CaLaGaSi (space group Amm2, No. 38) | HSE03 | density of states within about 0.2 eV of the Fermi level 0.352 states/eV per atom | mean Fermi velocity 3.712 10⁵ m/s
ZrSi₂ (space group Cmcm, No. 63), under 6 GPa pressure | DFT-PBEsol | lowest optical phonon at the zone centre (negative if imaginary) 169.4 cm⁻¹
Zr₃CoNi₂Ga₃ (space group P6̄2m, No. 189), in the Zr₃CoNi₂Al₃ lattice | DFT-HSE06 | density of states within about 0.2 eV of the Fermi level 0.483 states/eV per atom
SrRhNi (space group Imma, No. 74) | DFT-r2SCAN (remark: without LO-TO splitting) | highest zone-center phonon frequency 199 cm⁻¹
MoWO₆ (space group P4/n, No. 85) | PET-MAD-S 1.6 (machine-learned potential) (remark: without LO-TO splitting) | highest zone-center phonon frequency 1009 cm⁻¹
Mn₅S₄Se (space group Cm, No. 8) | DFT-r2SCAN (remark: not the ground state) | formation energy -1.02 eV per atom
KCuSe (space group Cmcm, No. 63) | N12 | calculated smallest direct gap 1.989 eV
ZnPd₂Al₄ (space group Cmmm, No. 65) | rev-vdW-DF2 | density of states within about 0.2 eV of the Fermi level 0.222 states/eV per atom
YSc2In3Te4S2 (space group C2) | DFT-HSE06 (remark: doubtful: the cell and its end members may not have kept one structure) | energy of mixing from YSc2In3Te6 and YSc2In3S6 in the C2/m structure 8.070 meV/atom
ScHfN (space group P-6m2) | DFT-PBEsol | formation energy -1.34 eV per atom
CsKCu₂Cd₂S₄ (space group Cmm2, No. 35) | DFT-HSE06 | highest zone-centre vibration of the computed cell 390.3 cm⁻¹
Zn₄SeTe₃ (space group R3m, No. 160) | DFT-HSE06 | calculated smallest direct gap 1.571 eV | hole mass (harmonic mean over directions) 0.255 m_e
YCuOTe (space group P4/nmm, No. 129) | r2SCAN+D3(BJ)-ATM | static dielectric constant 17.6
CdZn4O5 (space group R3m) | DFT-HSE06 | calculated smallest direct gap 1.749 eV
Hf₂N (space group P3̄m1, No. 164) | AM05 | formation energy -1.31 eV per atom
Ti2Ni3Al (space group P4/mmm), on the lattice of Ti2Ru3Al | DFT-HSE06 | density of states within about 0.2 eV of the Fermi level 0.581 states/eV per atom
YTlGeI6 (space group P312) | DFT-r2SCAN | mean electron effective mass 0.80 electron masses
In₃Al₄P₇ (space group R3m, No. 160) | DFT-HSE06 | calculated smallest direct gap 2.540 eV
Zn₆S₂TeSe₃ (space group P1, No. 1), +0.75% [001] uniaxial strain | DFT-r2SCAN (remark: without LO-TO splitting) | highest zone-center phonon frequency 307 cm⁻¹
Cd₃SnTe₄ (space group R3̄m, No. 166), in the Pb₃SnTe₄ lattice | DFT-r2SCAN | mean distance to the nearest neighbour 3.225 Å | mean distance from the Cd site to its 6 nearest neighbours 3.229 Å
Hf₃TiRh₂ (space group P4mm, No. 99) | r2SCAN+SOC | formation energy -0.64 eV per atom
KPbIrH6 (space group P3m1) | TASK | hole mass (harmonic mean over directions) 2.954 m_e
Cu₂ZnGeTe₄ (space group I4̄2m, No. 121), -0.75% [100] uniaxial strain | rSCAN | calculated band gap 0.00 eV
RbK₄AuSb₂ (space group R3̄m, No. 166) | DD-PBE0 | calculated band gap 1.62 eV